Relaxed structures from a DFT study of these cases:
- an N vacancy with added 2 H near the interface of Si3N4 on the polar faces of GaN
- an N vacancy near the interface of Si3N4 on the polar faces of GaN

They can include metastable forms and reference structures, such as a clean host or a free molecule. Learned potentials proposed many of the starting structures, and made any amorphous part.

A periodic cell (Ga75H23N145Si50, charge +3), relaxed in r2SCAN:
293
Lattice="11.4786 0 0 -0.4415 11.4701 0 -0.2932 -0.2245 23.9293" pbc="T T T"
H 7.254 10.286 0.039
N 10.161 1.227 0.452
N 0.034 6.627 0.556
N 9.185 4.402 0.698
N 6.995 1.964 0.815
N 0.763 3.564 0.848
N 6.132 4.978 0.777
N 2.171 8.855 0.845
N 10.542 9.632 0.797
N 4.304 11.09 0.795
N 1.689 0.43 0.856
N 3.84 2.711 0.851
N 3.06 5.775 0.884
N 8.308 7.352 0.946
N 5.27 8.077 0.912
N 7.421 10.399 1.028
Ga 8.741 2.496 1.253
Ga 9.236 10.969 1.321
Ga 0.405 1.676 1.361
Ga 5.692 3.169 1.414
Ga 10.953 4.873 1.427
Ga 4.756 6.261 1.421
Ga 1.787 7.029 1.371
Ga 10.138 7.838 1.355
Ga 0.845 10.18 1.391
Ga 6.532 0.269 1.451
Ga 3.376 0.9 1.463
Ga 2.584 4.082 1.47
Ga 7.847 5.556 1.468
Ga 3.921 9.335 1.501
Ga 7.003 8.61 1.574
N 0.361 1.74 3.346
N 8.802 2.502 3.281
N 10.111 7.845 3.328
N 9.226 10.934 3.312
N 6.539 0.193 3.414
N 3.48 0.946 3.418
N 5.659 3.259 3.382
N 2.576 4 3.419
N 10.973 4.831 3.354
N 7.881 5.547 3.398
N 4.821 6.315 3.402
N 1.697 7.088 3.367
N 3.916 9.361 3.427
N 0.82 10.121 3.375
N 7.009 8.609 3.486
Ga 1.687 0.449 3.981
Ga 10.099 1.235 3.987
Ga 7.019 1.994 3.95
Ga 3.906 2.732 4.026
Ga 0.81 3.506 3.993
Ga 9.218 4.263 3.979
Ga 6.107 5.026 4.02
Ga 3.029 5.804 3.976
Ga -0.045 6.601 4.016
Ga 8.359 7.332 4.015
Ga 2.127 8.861 4.021
Ga 10.537 9.645 3.973
Ga 7.463 10.427 4.004
Ga 5.233 8.081 4.06
Ga 4.349 11.156 4.055
N 7.016 1.984 5.938
N 9.225 4.272 5.95
N 1.696 0.456 5.969
N 10.104 1.222 5.964
N 3.91 2.741 5.989
N 0.82 3.508 5.962
N 6.125 5.029 5.982
N 3.029 5.803 5.959
N -0.059 6.583 5.984
N 8.353 7.342 5.984
N 5.236 8.094 6.013
N 2.138 8.874 5.984
N 10.537 9.643 5.955
N 7.463 10.411 5.975
N 4.35 11.158 6.011
Ga 7.894 5.545 6.541
Ga 6.566 0.208 6.585
Ga 3.453 0.965 6.612
Ga 0.391 1.729 6.612
Ga 8.771 2.485 6.572
Ga 5.681 3.234 6.58
Ga 2.587 4.021 6.589
Ga 10.995 4.782 6.578
Ga 4.788 6.295 6.588
Ga 1.725 7.084 6.584
Ga 10.116 7.878 6.586
Ga 7.011 8.626 6.556
Ga 3.9 9.373 6.603
Ga 0.82 10.154 6.609
Ga 9.226 10.915 6.598
N 8.769 2.493 8.542
N 11.012 4.786 8.548
N 7.897 5.563 8.528
N 1.726 7.088 8.548
N 6.56 0.187 8.565
N 3.457 0.967 8.585
N 0.404 1.726 8.604
N 5.68 3.23 8.552
N 2.592 4.019 8.568
N 4.798 6.284 8.559
N 10.111 7.903 8.602
N 7.012 8.621 8.556
N 3.902 9.355 8.561
N 0.826 10.149 8.605
N 9.226 10.913 8.576
Ga 8.339 7.347 9.028
Ga 9.236 4.281 9.097
Ga 6.131 5.003 9.126
Ga -0.033 6.585 9.117
Ga 5.232 8.079 9.112
Ga 10.103 1.233 9.182
Ga 7.005 1.97 9.173
Ga 3.908 2.748 9.207
Ga 0.854 3.505 9.228
Ga 3.02 5.796 9.185
Ga 2.141 8.861 9.207
Ga 7.461 10.411 9.169
Ga 4.33 11.145 9.159
Ga 1.722 0.447 9.276
Ga 10.558 9.705 9.267
N 9.225 4.362 11.036
N 10.077 1.256 11.132
N 6.19 4.998 11.102
N -0.07 6.635 11.061
N 5.284 8.034 11.074
N 4.292 11.089 11.108
N 7.011 1.943 11.156
N 3.917 2.769 11.182
N 0.852 3.528 11.248
N 3.021 5.812 11.164
N 2.158 8.829 11.181
N 7.46 10.363 11.153
N 1.735 0.43 11.283
N 10.546 9.739 11.346
Ga 10.991 4.849 11.635
Ga 7.936 5.664 11.608
Ga 4.819 6.24 11.634
Ga 10.091 7.899 11.63
Ga 6.487 0.138 11.718
Ga 8.778 2.567 11.682
Ga 7.019 8.581 11.675
Ga 3.944 9.286 11.717
Ga 5.696 3.202 11.764
Ga 1.685 7.064 11.813
Ga 3.515 0.968 11.852
Ga 0.364 1.713 11.862
Ga 2.621 4.051 11.929
Ga 9.13 11.033 11.874
Ga 0.965 10.116 12.014
H 0.197 1.52 13.395
N 6.098 -0.071 13.542
H 3.862 1.136 13.454
N 8.925 2.966 13.532
N 10.775 5.22 13.569
H 6.258 5.763 13.572
N 8.108 5.812 13.567
N 5.24 6.012 13.607
N 10.002 7.843 13.636
N 6.977 8.257 13.562
N 1.406 7.115 13.742
N 4.04 8.621 13.729
N 2.952 4.351 13.81
N 9.023 -0.005 13.924
N 5.58 3.117 13.854
H -0.047 4.53 14.013
H 10.211 8.794 13.962
N 1.554 9.794 13.965
H 6.552 3.324 14.111
Si 9.149 4.567 14.066
H 4.253 9.566 14.101
Si 8.343 7.41 14.194
Si 5.48 7.672 14.227
Si -0.151 6.752 14.314
H 0.44 2.666 14.439
Si 4.543 4.536 14.41
Si 5.541 1.27 14.545
Si 2.368 8.329 14.514
H 9.331 11.009 14.495
Si 6.957 11.177 14.627
Si 8.813 1.723 14.7
N 0.527 3.435 15.11
N 7.229 1.372 15.239
Si 2.154 3.922 15.279
Si 0.907 10.604 15.264
N 1.503 0.813 15.493
N 9.188 4.346 15.727
N 10.67 10.615 15.656
N 3.361 2.746 15.821
N 4.631 0.437 15.892
N 10.088 1.838 15.879
N 5.696 7.654 15.91
N 8.472 7.874 15.85
N 6.588 10.167 15.925
N -0.395 6.779 16.019
N 4.722 4.822 16.101
Si 10.597 3.459 16.169
N 2.804 8.031 16.173
Si -0.127 0.791 16.277
Si 3.003 1.182 16.276
H 9.022 5.111 16.37
N 1.946 5.26 16.403
Si 7.036 8.602 16.48
Si 9.803 7.576 16.932
Si 4.37 7.92 16.928
N 1.29 10.023 16.892
Si 5.264 10.865 16.937
Si 4.528 3.324 17.002
H 6.417 2.05 17.073
Si 3.442 5.385 17.225
Si 0.496 5.731 17.189
Si -0.366 10.187 17.304
N 4.243 9.569 17.529
N 11.06 4.199 17.606
Si 2.505 9.168 17.631
N 5.678 2.335 17.719
H 6.81 6.034 17.841
N 2.574 1.359 17.915
N 10.296 8.909 17.94
N -0.164 0.306 17.984
N 9.388 6.416 18.09
N 4.071 6.687 18.108
N 6.841 0.11 18.175
N 3.478 3.987 18.195
N 7.086 8.757 18.17
H 2.057 0.604 18.341
N 0.595 6.744 18.593
H 8.699 2.131 18.734
Si 7.915 5.974 18.813
Si 7.364 10.358 18.902
Si 2.664 2.717 18.954
N 9.642 2.192 19.107
Si 10.051 3.87 19.067
Si 5.892 1.263 19.172
N 8.351 4.411 19.344
N 2.1 8.842 19.342
Si 10.357 0.676 19.429
Si 10.56 6.498 19.392
N 8.976 10.664 19.501
Si 6.5 8.114 19.75
Si 10.101 9.288 19.661
Si 4.279 6.263 19.851
N 4.968 -0.087 19.956
N 1.298 3.017 19.975
Si 1.6 7.26 19.96
N 3.833 2.275 20.104
N 10.93 4.961 20.075
N 5.423 4.886 20.167
N 2.562 5.85 20.269
N 7.495 6.846 20.259
N 9.887 7.76 20.32
N 4.888 7.913 20.282
N 6.637 9.745 20.332
N 6.404 2.459 20.374
N 2.137 0.314 20.503
Si 7.116 4.022 20.455
Si 1.125 4.641 20.63
N -0.034 9.883 20.597
Si 1.712 10.059 20.598
Si 3.771 0.722 20.808
Si 4.896 3.353 20.767
Si 4.772 9.726 20.823
N 10.984 0.925 21.137
Si 1.124 1.586 21.069
H -0.396 10.696 21.116
Si 8.691 7.361 21.491
H 0.157 8.224 21.526
N 0.697 7.359 21.562
N 3.129 9.871 21.686
Si 7.255 10.089 21.937
N 8.358 0.279 22.152
N 7.361 4.294 22.186
N 0.773 4.823 22.332
N 8.201 8.738 22.331
N 4.512 3.627 22.42
N 9.548 6.018 22.371
N 5.523 10.137 22.417
H 7.555 0.824 22.491
N 4.073 0.931 22.48
Si 9.798 1.251 22.512
N 1.672 2.291 22.547
N 10.119 3.025 22.527
H 5.487 6.112 22.571
Si -0.163 6.23 22.665
Si 8.968 4.387 22.85
Si 5.782 4.716 22.956
Si 4.046 10.821 22.976
Si 3.425 2.397 23.059
Si 0.378 3.344 23.055
H 10.18 9.392 23.704
H 5.019 7.909 23.821
H 1.938 8.63 23.752
H 7.956 7.282 23.864

A periodic cell (Ga75H23N145Si50, charge +1), relaxed in r2SCAN:
293
Lattice="11.4786 0 0 -0.4415 11.4701 0 -0.2932 -0.2245 23.9293" pbc="T T T"
H 7.257 10.278 0.03
N 10.158 1.215 0.446
N 0.028 6.619 0.552
N 9.179 4.392 0.69
N 1.681 0.415 0.847
N 6.987 1.947 0.794
N 3.83 2.701 0.845
N 0.757 3.554 0.841
N 6.123 4.967 0.771
N 2.161 8.844 0.847
N 10.537 9.621 0.794
N 4.295 11.078 0.79
N 3.048 5.766 0.868
N 8.299 7.341 0.933
N 5.259 8.067 0.899
N 7.417 10.388 1.019
Ga 8.732 2.481 1.249
Ga 9.232 10.955 1.329
Ga 0.4 1.665 1.364
Ga 5.686 3.153 1.407
Ga 10.948 4.863 1.425
Ga 4.742 6.252 1.419
Ga 1.778 7.017 1.381
Ga 10.129 7.827 1.357
Ga 0.836 10.168 1.403
Ga 6.527 0.255 1.452
Ga 3.365 0.887 1.464
Ga 2.578 4.076 1.472
Ga 7.839 5.546 1.464
Ga 3.912 9.324 1.505
Ga 6.993 8.599 1.566
N 0.355 1.727 3.342
N 8.795 2.48 3.262
N 10.969 4.822 3.344
N 10.101 7.83 3.318
N 9.22 10.915 3.311
N 6.532 0.173 3.406
N 3.468 0.929 3.413
N 5.647 3.236 3.364
N 2.567 3.991 3.414
N 7.869 5.528 3.383
N 4.804 6.306 3.388
N 1.684 7.076 3.368
N 3.906 9.346 3.425
N 0.809 10.105 3.38
N 6.998 8.594 3.468
Ga 1.676 0.433 3.996
Ga 10.092 1.216 3.991
Ga 7.01 1.975 3.95
Ga 3.893 2.717 4.027
Ga 0.8 3.496 4.002
Ga 9.213 4.242 3.966
Ga 6.086 5.009 4.006
Ga 3.017 5.795 3.994
Ga -0.062 6.592 4.034
Ga 8.348 7.316 4.015
Ga 2.119 8.846 4.038
Ga 10.527 9.621 3.996
Ga 7.455 10.404 4.017
Ga 5.229 8.068 4.069
Ga 4.341 11.139 4.061
N 7.006 1.962 5.921
N 9.229 4.24 5.91
N 6.087 5.005 5.942
N 1.682 0.436 5.972
N 10.099 1.199 5.955
N 3.89 2.722 5.979
N 0.81 3.498 5.961
N 3.01 5.798 5.964
N -0.083 6.579 5.989
N 8.336 7.31 5.953
N 5.236 8.079 6.009
N 2.132 8.858 5.993
N 10.524 9.609 5.966
N 7.458 10.381 5.975
N 4.34 11.139 6.008
Ga 7.874 5.504 6.502
Ga 6.562 0.183 6.591
Ga 3.442 0.945 6.62
Ga 0.381 1.719 6.623
Ga 8.763 2.465 6.566
Ga 5.667 3.213 6.574
Ga 2.577 4.012 6.602
Ga 10.98 4.778 6.588
Ga 4.779 6.286 6.601
Ga 1.697 7.073 6.614
Ga 7.021 8.586 6.602
Ga 3.901 9.35 6.625
Ga 0.805 10.131 6.632
Ga 9.221 10.892 6.615
Ga 10.063 7.849 6.65
N 7.854 5.442 8.402
N 8.762 2.454 8.519
N 5.652 3.186 8.528
N 11 4.795 8.547
N 6.557 0.163 8.552
N 3.446 0.949 8.582
N 0.402 1.729 8.604
N 2.584 4.021 8.571
N 4.787 6.282 8.559
N 1.692 7.085 8.569
N 10.022 7.873 8.632
N 7.038 8.576 8.561
N 3.911 9.334 8.575
N 0.816 10.134 8.614
N 9.232 10.9 8.577
Ga 9.215 4.253 9.071
Ga 6.111 4.964 9.106
Ga 10.1 1.22 9.186
Ga 6.997 1.948 9.169
Ga 3.89 2.735 9.21
Ga 0.838 3.522 9.238
Ga 3.009 5.807 9.202
Ga -0.093 6.617 9.172
Ga 8.247 7.175 9.242
Ga 5.275 8.072 9.161
Ga 2.145 8.856 9.23
Ga 7.464 10.375 9.178
Ga 4.331 11.131 9.165
Ga 1.71 0.44 9.287
Ga 10.541 9.667 9.3
N 9.223 4.337 11.003
N 10.09 1.303 11.126
N 6.998 1.956 11.146
N 6.121 4.944 11.073
N -0.158 6.746 11.108
N 5.409 8.063 11.113
N 7.467 10.454 11.136
N 4.297 11.1 11.111
N 3.892 2.774 11.182
N 0.843 3.59 11.247
N 3.018 5.86 11.175
N 2.2 8.854 11.197
N 1.758 0.483 11.287
Ga 7.906 5.741 11.36
N 10.646 9.866 11.362
Ga 10.952 4.925 11.611
Ga 4.854 6.273 11.614
Ga 6.499 0.148 11.709
Ga 8.768 2.59 11.666
Ga 5.678 3.208 11.747
Ga 9.919 8.106 11.732
Ga 7.322 8.598 11.712
Ga 4.018 9.27 11.712
Ga 3.531 0.984 11.838
Ga 0.368 1.762 11.849
Ga 1.637 7.104 11.812
Ga 9.159 11.069 11.838
Ga 2.621 4.094 11.919
Ga 1 10.158 12.005
H 0.208 1.572 13.386
N 6.094 -0.073 13.538
H 3.923 1.164 13.467
N 8.902 2.994 13.523
H 6.307 5.787 13.529
N 8.144 5.883 13.452
N 10.783 5.251 13.561
N 5.281 6.024 13.603
N 6.986 8.322 13.624
N 4.057 8.624 13.746
N 2.973 4.364 13.813
N 1.437 7.119 13.762
N 10.085 7.906 13.757
N 9.014 0.03 13.923
N 5.582 3.126 13.851
H -0.044 4.555 13.979
Si 9.132 4.62 14.001
N 1.586 9.813 13.982
H 6.562 3.323 14.085
H 10.281 8.833 14.149
H 4.276 9.575 14.097
Si 8.379 7.452 14.158
Si 5.509 7.687 14.224
Si -0.13 6.776 14.325
H 0.439 2.696 14.417
Si 4.572 4.56 14.393
Si 5.518 1.273 14.516
Si 2.39 8.341 14.511
H 9.325 11.038 14.475
Si 6.953 11.182 14.619
Si 8.792 1.745 14.683
N 0.536 3.447 15.11
N 7.21 1.38 15.236
Si 2.165 3.931 15.269
Si 0.914 10.614 15.266
N 1.498 0.824 15.497
N 9.184 4.389 15.679
N 10.673 10.626 15.657
N 3.359 2.745 15.827
N 4.625 0.435 15.896
N 10.076 1.861 15.869
N 5.691 7.653 15.923
N 8.475 7.856 15.862
N 6.592 10.176 15.934
N -0.371 6.77 16.044
Si 10.583 3.489 16.131
N 4.727 4.822 16.099
N 2.805 8.04 16.189
Si -0.138 0.809 16.263
Si 3.003 1.183 16.275
H 9.022 5.154 16.32
N 1.955 5.254 16.417
Si 7.041 8.597 16.465
Si 9.81 7.57 16.925
Si 4.373 7.926 16.933
N 1.291 10.042 16.906
Si 5.264 10.866 16.927
Si 4.533 3.322 16.99
H 6.403 2.031 17.053
Si 3.455 5.384 17.223
Si 0.501 5.726 17.192
Si -0.368 10.199 17.3
N 4.247 9.575 17.545
N 11.041 4.198 17.593
Si 2.506 9.172 17.624
N 5.682 2.333 17.715
H 6.808 6.041 17.839
N 2.576 1.358 17.918
N 10.306 8.91 17.94
N -0.177 0.317 17.978
N 9.391 6.422 18.099
N 4.075 6.685 18.114
N 6.848 0.113 18.178
N 3.494 3.985 18.198
N 7.087 8.758 18.167
H 2.049 0.606 18.337
N 0.599 6.731 18.608
H 8.712 2.123 18.675
Si 7.916 5.979 18.806
Si 2.667 2.719 18.947
Si 7.365 10.355 18.894
Si 10.043 3.868 19.05
N 9.625 2.191 19.115
Si 5.901 1.262 19.163
N 8.343 4.412 19.335
N 2.1 8.838 19.343
Si 10.35 0.677 19.421
Si 10.559 6.493 19.394
N 8.976 10.66 19.503
Si 6.5 8.115 19.739
Si 10.105 9.285 19.654
Si 4.278 6.263 19.848
N 4.97 -0.082 19.956
N 1.294 3.016 19.966
Si 1.602 7.256 19.962
N 3.817 2.28 20.116
N 10.92 4.95 20.072
N 5.422 4.886 20.172
N 2.564 5.847 20.278
N 7.494 6.847 20.257
N 9.891 7.76 20.324
N 4.89 7.913 20.284
N 6.635 9.746 20.327
N 6.397 2.461 20.371
Si 7.11 4.023 20.447
N 2.136 0.309 20.502
Si 1.116 4.636 20.624
N -0.034 9.88 20.599
Si 1.712 10.055 20.593
Si 3.769 0.723 20.804
Si 4.891 3.352 20.765
Si 4.773 9.727 20.817
N 10.981 0.925 21.13
Si 1.122 1.585 21.058
H -0.395 10.696 21.113
Si 8.69 7.36 21.485
H 0.157 8.219 21.531
N 0.698 7.355 21.57
N 3.129 9.867 21.683
Si 7.252 10.086 21.93
N 8.355 0.276 22.149
N 7.358 4.29 22.18
N 0.765 4.816 22.327
N 8.198 8.737 22.326
N 4.508 3.623 22.419
N 9.544 6.013 22.367
N 5.521 10.136 22.413
H 7.557 0.815 22.509
N 4.069 0.926 22.478
Si 9.796 1.244 22.509
N 1.667 2.287 22.539
N 10.116 3.019 22.523
H 5.488 6.106 22.569
Si -0.166 6.225 22.666
Si 8.964 4.381 22.846
Si 5.779 4.71 22.953
Si 4.043 10.815 22.973
Si 3.419 2.391 23.056
Si 0.373 3.337 23.051
H 10.178 9.385 23.702
H 5.002 7.9 23.809
H 1.924 8.618 23.754
H 7.951 7.269 23.852

A periodic cell (Ga75H23N145Si50, charge +2, net moment 1 μB), relaxed in r2SCAN:
293
Lattice="11.4786 0 0 -0.4415 11.4701 0 -0.2932 -0.2245 23.9293" pbc="T T T"
H 7.255 10.278 0.035
N 10.157 1.223 0.45
N 0.029 6.623 0.552
N 9.18 4.397 0.694
N 1.683 0.423 0.85
N 6.99 1.955 0.805
N 3.834 2.706 0.846
N 0.759 3.56 0.844
N 6.127 4.972 0.772
N 2.164 8.849 0.843
N 10.537 9.627 0.794
N 4.298 11.084 0.792
N 3.052 5.769 0.876
N 8.301 7.346 0.94
N 5.263 8.072 0.905
N 7.418 10.392 1.024
Ga 8.736 2.489 1.251
Ga 9.232 10.963 1.324
Ga 6.527 0.261 1.45
Ga 0.401 1.671 1.361
Ga 5.688 3.161 1.409
Ga 10.948 4.868 1.424
Ga 4.748 6.255 1.418
Ga 1.78 7.023 1.372
Ga 10.132 7.832 1.354
Ga 0.839 10.174 1.394
Ga 3.369 0.893 1.461
Ga 2.579 4.078 1.469
Ga 7.841 5.55 1.466
Ga 3.914 9.33 1.5
Ga 6.996 8.604 1.57
N 0.356 1.731 3.343
N 8.797 2.489 3.273
N 10.968 4.824 3.349
N 10.103 7.835 3.323
N 9.221 10.923 3.311
N 6.533 0.18 3.409
N 3.472 0.934 3.414
N 5.651 3.245 3.373
N 2.569 3.992 3.415
N 7.872 5.535 3.391
N 4.811 6.308 3.394
N 1.688 7.081 3.364
N 3.909 9.352 3.424
N 0.812 10.111 3.375
N 7.002 8.599 3.478
Ga 7.013 1.981 3.949
Ga 1.68 0.439 3.987
Ga 10.094 1.224 3.988
Ga 3.897 2.721 4.025
Ga 0.803 3.498 3.996
Ga 9.213 4.25 3.973
Ga 6.094 5.014 4.011
Ga 3.019 5.796 3.98
Ga -0.055 6.594 4.022
Ga 8.351 7.321 4.015
Ga 2.121 8.851 4.026
Ga 10.531 9.632 3.983
Ga 7.457 10.414 4.009
Ga 5.228 8.072 4.061
Ga 4.343 11.145 4.057
N 7.01 1.967 5.929
N 9.223 4.252 5.933
N 1.687 0.441 5.97
N 10.099 1.206 5.96
N 3.896 2.725 5.982
N 0.811 3.498 5.96
N 6.104 5.01 5.961
N 3.015 5.795 5.955
N -0.073 6.578 5.983
N 8.34 7.322 5.972
N 5.231 8.082 6.008
N 2.133 8.863 5.985
N 10.529 9.624 5.959
N 7.459 10.392 5.975
N 4.344 11.144 6.009
Ga 7.879 5.519 6.52
Ga 6.562 0.191 6.589
Ga 3.446 0.948 6.618
Ga 0.385 1.719 6.619
Ga 8.765 2.469 6.569
Ga 5.67 3.215 6.572
Ga 2.578 4.011 6.594
Ga 10.986 4.777 6.581
Ga 4.777 6.284 6.586
Ga 1.71 7.076 6.596
Ga 10.09 7.861 6.612
Ga 7.008 8.605 6.572
Ga 3.896 9.358 6.613
Ga 0.812 10.138 6.622
Ga 9.223 10.899 6.606
N 8.763 2.469 8.533
N 5.661 3.194 8.533
N 11.004 4.788 8.546
N 7.866 5.497 8.472
N 4.782 6.272 8.544
N 6.559 0.168 8.563
N 3.452 0.945 8.587
N 0.401 1.72 8.606
N 2.585 4.011 8.566
N 1.709 7.084 8.552
N 10.063 7.884 8.612
N 7.011 8.598 8.559
N 3.903 9.34 8.568
N 0.82 10.136 8.608
N 9.228 10.901 8.577
Ga 9.228 4.259 9.078
Ga 6.094 4.971 9.11
Ga -0.06 6.6 9.144
Ga 8.297 7.269 9.086
Ga 5.232 8.057 9.133
Ga 10.1 1.219 9.188
Ga 6.998 1.953 9.176
Ga 3.894 2.731 9.207
Ga 0.843 3.507 9.233
Ga 3.007 5.793 9.195
Ga 2.141 8.853 9.226
Ga 7.465 10.395 9.176
Ga 4.332 11.127 9.171
Ga 1.715 0.435 9.287
Ga 10.552 9.683 9.293
N 9.211 4.364 11.021
N 10.076 1.274 11.135
N 6.125 4.935 11.077
N -0.103 6.695 11.074
N 5.345 8.017 11.085
N 4.311 11.08 11.124
N 7.007 1.93 11.154
N 3.899 2.756 11.179
N 0.832 3.555 11.241
N 3.012 5.819 11.157
N 2.19 8.839 11.192
N 7.476 10.357 11.161
N 1.754 0.457 11.294
N 10.625 9.83 11.341
Ga 7.87 5.699 11.385
Ga 7.226 8.449 11.506
Ga 10.972 4.9 11.621
Ga 6.515 0.115 11.725
Ga 8.768 2.577 11.672
Ga 4.823 6.229 11.676
Ga 3.995 9.258 11.726
Ga 3.532 0.966 11.829
Ga 5.679 3.183 11.766
Ga 1.674 7.074 11.816
Ga 10.093 8.033 11.752
Ga 0.364 1.735 11.859
Ga 2.609 4.062 11.922
Ga 9.154 11.035 11.867
Ga 0.995 10.136 12.031
H 0.195 1.55 13.393
H 3.955 1.158 13.477
N 8.908 2.987 13.525
N 6.983 8.233 13.55
N 6.134 -0.059 13.56
N 10.762 5.236 13.558
N 8.078 5.847 13.564
N 5.151 6.027 13.596
N 10.035 7.838 13.649
N 1.412 7.126 13.745
N 4.059 8.638 13.742
N 5.568 3.12 13.839
N 2.952 4.303 13.798
H 7.088 5.64 13.776
H 6.931 9.222 13.786
N 9.017 0.037 13.959
H -0.065 4.543 13.992
Si 9.178 4.575 14.046
N 1.582 9.824 13.975
H 6.541 3.303 14.103
H 4.28 9.573 14.127
Si 8.489 7.495 14.197
Si 5.408 7.554 14.234
Si -0.184 6.835 14.289
H 0.431 2.681 14.438
Si 4.557 4.593 14.363
Si 5.465 1.282 14.505
Si 2.37 8.341 14.503
H 9.329 11.032 14.511
Si 8.807 1.766 14.716
Si 6.962 11.285 14.69
N 0.527 3.445 15.115
N 7.21 1.442 15.27
Si 2.163 3.917 15.265
Si 0.883 10.61 15.26
N 1.493 0.821 15.496
N 9.188 4.373 15.712
N 10.655 10.648 15.68
N 3.356 2.731 15.828
N 4.616 0.423 15.891
N 10.08 1.867 15.897
N 5.692 7.657 15.909
N 8.469 7.892 15.866
N 6.59 10.171 15.909
N -0.389 6.791 16.02
N 4.715 4.816 16.082
Si 10.601 3.484 16.165
N 2.801 8.04 16.174
Si -0.13 0.814 16.285
Si 2.992 1.174 16.283
H 9.036 5.147 16.348
N 1.951 5.258 16.398
Si 7.029 8.602 16.485
Si 9.82 7.596 16.929
Si 4.363 7.921 16.928
N 1.283 10.036 16.895
Si 5.247 10.861 16.928
Si 4.528 3.321 16.982
H 6.402 2.038 17.052
Si 3.449 5.38 17.21
Si 0.502 5.749 17.172
Si -0.371 10.211 17.309
N 4.242 9.567 17.538
N 11.055 4.217 17.605
Si 2.496 9.171 17.62
N 5.674 2.33 17.71
H 6.808 6.046 17.839
N 2.572 1.353 17.924
N -0.164 0.328 18
N 10.302 8.925 17.95
N 9.387 6.436 18.088
N 4.072 6.683 18.103
N 6.837 0.105 18.165
N 3.487 3.986 18.189
N 7.08 8.762 18.172
H 2.045 0.606 18.351
N 0.597 6.749 18.592
H 8.701 2.144 18.721
Si 7.918 5.988 18.806
Si 2.666 2.722 18.946
Si 7.361 10.362 18.9
N 9.634 2.205 19.12
Si 10.05 3.881 19.061
Si 5.893 1.266 19.157
N 8.348 4.423 19.336
N 2.097 8.847 19.341
Si 10.352 0.687 19.432
Si 10.561 6.506 19.385
N 8.971 10.671 19.506
Si 6.495 8.118 19.749
Si 10.102 9.296 19.664
Si 4.275 6.264 19.842
N 4.968 -0.081 19.953
N 1.296 3.022 19.97
Si 1.599 7.263 19.956
N 3.824 2.282 20.109
N 10.926 4.969 20.074
N 5.422 4.89 20.167
N 2.56 5.853 20.269
N 7.494 6.853 20.257
N 9.889 7.766 20.321
N 4.884 7.915 20.28
N 6.633 9.75 20.33
N 6.402 2.464 20.364
Si 7.113 4.029 20.445
N 2.135 0.315 20.506
Si 1.121 4.645 20.624
N -0.036 9.887 20.608
Si 1.71 10.061 20.596
Si 3.77 0.727 20.804
Si 4.894 3.356 20.762
Si 4.769 9.73 20.819
N 10.982 0.93 21.139
Si 1.123 1.591 21.063
H -0.394 10.702 21.124
Si 8.691 7.365 21.487
H 0.158 8.226 21.529
N 0.697 7.36 21.564
N 3.127 9.871 21.684
Si 7.251 10.092 21.934
N 8.355 0.282 22.153
N 7.359 4.294 22.179
N 0.769 4.823 22.328
N 8.199 8.742 22.328
N 4.511 3.627 22.417
N 9.544 6.019 22.369
N 5.52 10.138 22.414
H 7.555 0.824 22.502
N 4.072 0.931 22.478
Si 9.796 1.252 22.511
N 1.67 2.293 22.543
N 10.117 3.026 22.526
H 5.488 6.111 22.57
Si -0.166 6.23 22.661
Si 8.965 4.387 22.846
Si 5.781 4.714 22.952
Si 4.043 10.82 22.973
Si 3.423 2.397 23.055
Si 0.376 3.344 23.051
H 10.176 9.389 23.702
H 5.01 7.903 23.814
H 1.929 8.624 23.75
H 7.951 7.272 23.858
